crystal; system; method; remark; result
diamond cubic Si; Zn_Si-V_Si associate, in its lowest form at each charge; DD-r2SCAN; the spin is unsure; "transition level above valence band (-1/-2) 0.87 eV; pressure coefficient of the transition level's height above the valence band (-1/-2) 86 meV/GPa; pressure coefficient of the transition level's depth below the conduction band (-1/-2) -103 meV/GPa"
neutral Ni atom interacting with a neutral Cu atom in vacuum; lowest electronic state found, spin-unrestricted; scalar-relativistic r2SCAN; -; "net number of unpaired spins (0.6 Å apart) 1; net number of unpaired spins (0.7 Å apart) 1; net number of unpaired spins (0.8 Å apart) 5; net number of unpaired spins (0.9 Å apart) 3; net number of unpaired spins (1.1 Å apart) 1; net number of unpaired spins (1.2 Å apart) 1"
beta-Si3N4; V_N center, charge +2, spin 1/2, on the N site with 3 Si at a mean 1.73 Å, about Cs symmetry, nucleus: Si with 3 N at 1.68 Å, 3.5 Å from the atom with the most spin; DD-PBE0 on HSE06 geometries; this charge is never the stable one; net spin on the atom (in its Voronoi cell) 0.194 electrons
interstitial C inside the layer in free-standing monolayer 1T-PtSe2; -; r2SCAN+rVV10; "the same atoms are lower as another defect; not checked against measurements"; formation energy when neutral (from graphite) 3.91 eV
tetragonal (P42/nmc) ZrO2 with Sc on 6.25% of the cation sites and Nb on 6.25% of the cation sites; stress-free, one quasi-random Zr28Sc2Nb2O64 cell; r2SCAN+rVV10; not checked against measurements; mean optical permittivity 5.15
a free-standing (011) film of 8 cation layers cut from polar orthorhombic (Pca21) ZrO2; polar axis c, with 1 × (NH2⁻ added on the positive face and H⁺ added on the negative face) per 38 Å² cell; r2SCAN+rVV10; not checked against measurements; "effective coordination number in cation layer 1 (counted from the polarization's positive face) 5.6; effective coordination number in cation layer 2 (counted from the polarization's positive face) 6.5; effective coordination number in cation layer 3 (counted from the polarization's positive face) 6.8; effective coordination number in cation layer 4 (counted from the polarization's positive face) 6.7; effective coordination number in cation layer 5 (counted from the polarization's positive face) 6.7; effective coordination number in cation layer 6 (counted from the polarization's positive face) 6.7"
Ga2O3 in the amorphous state; "O atom (of a hydroxyl; neighbours Ga at 1.88 Å (which has 4 O), Ga at 1.99 Å (5 O); H at 0.983 Å; 0.98 Å from the defect) at interstitial H (charge +1; as a hydroxyl; nearest metals Ga at 2.4 Å, Ga at 2.5 Å, Ga at 2.7 Å, Ga at 3.1 Å and Ga at 3.3 Å)"; r²SCAN; "not checked against measurements; a learned potential made the glass; includes a lasting rearrangement of the glass; without the cell's charged background, about 0.2 eV higher per unit of positive charge; with the core hole its sign may differ"; "initial-state O 1s binding-energy shift (relative to its element's mean in the defect-free film) 0.69 eV; initial-state O 1s binding-energy shift (relative to the same atom without the defect) 0.95 eV"
a free-standing (001) film of 7 cation layers cut from rutile (P42/mnm) SnO2; bare; r2SCAN+rVV10; "not checked against measurements; the k-mesh can miss a band edge"; "ionisation energy (mean of both faces) 6.67 eV; electron affinity (mean of both faces) 5.53 eV; calculated band gap (counting any surface states) 1.15 eV"
multilayer MoSe2 with 6 layers ordered AbA, BcB, CaC, AbA, BcB, CaC from the bottom up; sites lettered from the bottom, anions in capitals; r2SCAN+rVV10; not checked against measurements; "mean electrostatic potential at layer 2's atoms minus layer 1's (from the bottom) -40.6 mV; electron transfer upward from layer 1 to layer 2 1.42 ×10¹² cm⁻²; mean electrostatic potential at layer 3's atoms minus layer 2's (from the bottom) -49.9 mV; electron transfer upward from layer 2 to layer 3 1.53 ×10¹² cm⁻²; mean electrostatic potential at layer 4's atoms minus layer 3's (from the bottom) -50.4 mV; electron transfer upward from layer 3 to layer 4 1.54 ×10¹² cm⁻²"
InGaZnO4 in the amorphous state; "Zn atom (bonded to 4 O; to 5 O without the defect; 3.46 Å from the defect) at interstitial H (charge -1; as H on metal; nearest metals Ga at 1.6 Å, Zn at 1.7 Å, In at 2.9 Å, Zn at 3.0 Å and Zn at 3.5 Å)"; r²SCAN; "not checked against measurements; a learned potential made the glass; usually not the lowest form at this charge; includes a lasting rearrangement of the glass; without the cell's charged background, about 0.2 eV higher per unit of positive charge; with the core hole its sign may differ"; "initial-state Zn 1s binding-energy shift (relative to its element's mean in the defect-free film) 0.04 eV; initial-state Zn 1s binding-energy shift (relative to the same atom without the defect) -0.04 eV"
gas-phase formation of Rh(C2H5)Cl2 and Zn(C2H5)Cl from RhCl3 and Zn(C2H5)2 via ligand exchange; -; r2SCAN-D4//ωB97X-D3(BJ); "not checked against measurements; a ground state's spin is unsure"; reaction enthalpy at 298 K -185.1 kJ/mol
(10-10)-oriented GaN with one Ga–OH bond per surface Ga and one N–H bond per surface N; etch step *Ga + *OH + HCl(g) → *Ga-Cl + H2O(g) (HCl turning OH into H2O), 0.99 nm² cell; r2SCAN+rVV10; -; zero-point correction to the reaction energy (from the separated reactants to the separated products) 0.05 eV
amorphous gallium zinc oxide with an atomic Ga:Zn ratio of 1:2; "Zn atom (bonded to 4 O; 3.30 Å from the defect) at an O vacancy holding one H (charge +1; as H on metal; the missing O was bonded to 2 Ga and 1 Zn; nearest metals Ga at 1.7 Å, Zn at 2.9 Å, Ga at 3.0 Å, Zn at 3.4 Å and Zn at 3.4 Å)"; r²SCAN; "such values missed their lab check; a learned potential made the glass"; "quadrupole coupling C_Q of ⁶⁷Zn 36.9 MHz; field-gradient asymmetry η 0.44"
hydroxyl-covered (0001) face of alpha-Al2O3 with 15.3 bridged OH groups/nm²; "band of the bend of OH bonded to two Al (the highest in wavenumber of 3 such; 6 modes per cell) at the reacting site before the step O-H* + HfCl4 → O-HfCl3* + HCl, 1.4 nm² cell"; rev-vdW-DF2; such values missed their lab check in r2SCAN+rVV10; harmonic wavenumber (intensity-weighted mean) 905 cm-1
bare TiN(100); "reaction [CH3O]* + RuCp2 → C5H5* + [CH3O]Ru(C5H5)* (RuCp2 = bis(cyclopentadienyl)ruthenium) at a full inhibitor layer of trimethoxy(propyl)silane (bound by Si(nPr)(OMe)3 → SiC5H13O2* + CH3O*; 1.7 per nm²), less one molecule per cell,, 1.78 nm² cell"; optB88-vdW//r2SCAN+rVV10; not checked against measurements; "reaction energy (from the separated reactants to the adsorbed products) 0.53 eV; reaction energy (from the separated reactants to the separated products) 2.39 eV"
fluorinated anatase TiO2(001), with 4.7 terminal F per nm²; etch step HBr(g) → Br (on 1 Ti) + H (on 1 O) (HBr splitting its H-Br bond, starting over Ti and O), 1.28 nm² cell; ωB97M-V//r2SCAN+rVV10; "not checked against measurements; a higher saddle may lie on the way; the saddle covers only a later part of the step; the saddle covers only part of the step"; reverse barrier 0.80 eV
HMe-amd adsorbed on Ni/Si-terminated NiSi(111); HMe-amd: N,N'-dimethylacetamidine; detailed balance with unit sticking on r2SCAN+rVV10//rev-vdW-DF2; the same calculation in rev-vdW-DF2 missed its lab check on binding energies; "log10 of the desorption rate constant in s⁻¹ (200 °C) -9.4; log10 of the desorption rate constant in s⁻¹ (300 °C) -4.3; log10 of the desorption rate constant in s⁻¹ (400 °C) -0.7"
SiHF3* on Mo(110); -; rev-vdW-DF2; some starts fell apart, so it may be short-lived; "zero-point energy change on adsorption 0.01 eV; net Bader charge on the adsorbate -0.10 e; work function change on adsorption (one adsorbate per 1.12 nm²) -0.10 eV; highest harmonic wavenumber of the adsorbate 2284 cm-1"
gas-phase DEA pathway from ZnH(NiPr2) to the fragment anion NiPr2⁻ and its neutral counterpart ZnH; -; B2GP-PLYP-D3(BJ)//ωB97X-D3(BJ); not checked against measurements; thermochemical threshold energy at 0 K 2.42 eV
Si–C scission (cluster: SiF3-CH3, model for: low-k OSG, etchant: aq. HF2⁻); 1 further explicit water, etchant at 1 mol/L, associative path; ωB97M-V/SMD//B3LYP-D4; "this method missed its lab check; with so few waters the separated reactants lie too high, so the etchant seems too reactive"; "Gibbs energy of the reactant complex relative to the separated reactants (25 °C) 27.9 kJ/mol; Gibbs energy of the first transition state relative to the separated reactants (Si-F forms and H transfer, 25 °C) 30.2 kJ/mol; Gibbs energy of the intermediate relative to the separated reactants (adduct, 25 °C) 2.9 kJ/mol; Gibbs energy of the second transition state relative to the separated reactants (Si-F forms, Si-C breaks and 2 H transfers, 25 °C) 120.5 kJ/mol; Gibbs energy of the product complex relative to the separated reactants (25 °C) -118.3 kJ/mol"
m-HfO2 (P21/c); clamped to the polar phase's (101) plane at +1% biaxial strain, in its own lowest orientation; GGA-PBEsol; "not checked against measurements; the monoclinic phase is strongly distorted"; energy relative to the polar Pca21 film 71.4 meV per formula unit
InAs:S (F-43m, N_S = 2.8×10²⁰ cm⁻³, 1.56% of As sites); periodic array of neutral dopants, at the undoped r2SCAN+rVV10 lattice; r²SCAN; the same calculation in HSE06 missed its lab check; change from spin-orbit coupling in the optical effective mass (undoped host with as many electrons in rigid bands) 0.0 %
amorphous In-Ga-Zn-O (In:Ga:Zn = 1:1:2); "O atom (bonded to 1 In and 2 Zn; 2.44 Å from the defect) at an O vacancy holding two H (charge 0; as two H on metals; the missing O was bonded to 1 In and 3 Zn; nearest metals Zn at 1.8 Å, In at 2.1 Å, Zn at 2.1 Å, Zn at 2.6 Å and Zn at 3.5 Å)"; r²SCAN; "such values missed their lab check; a learned potential made the glass"; "quadrupole coupling C_Q of ¹⁷O 4.47 MHz; field-gradient asymmetry η 0.74"
dried amorphous SiO2, with strained, exposed Si and 1.4 free OH per nm²; "C atom (in C4H12NSi; bonded to 2 H, N and C; one of 2 alike) of reacted SiH2(NEt2)2 (split into C4H12NSi (on O) and C4H10N (on Si)), coverage 0.69 per nm²"; r2SCAN on r2SCAN+rVV10 geometries; "one small patch, and a learned potential made the glass; the surface is metastable, as it has a lower form; other products may be lower"; "Bader charge of C (ground state) 0.35 e; Bader charge of C (with the core hole, counting its charge) -0.76 e; adsorbate's gain of Bader electrons with the core hole (which overstates the charge transfer) 0.08; range of the initial-state C 1s shifts over the like atoms (highest less lowest) 0.11 eV"